Simulation summary

MACE-MPA-0 (machine-learned potential) gives BaNiGe(001) (space group Cmce, No. 64) (slab thickness = 15.4 Å) a surface energy of 0.85 J/m2.